At the LDA level, perovskite CaTiO3 with 4 Ba for Ca and 4 Zr for Ti in 8 formula units (one quasi-random cell, stress-free) (remark: not checked against measurements; the perovskite cell's tilts and polarity may come from its cation order) shows an energy with respect to 0.5 CaTiO3 + 0.5 BaZrO3 in their perovskite phases of 268.5 meV per formula unit.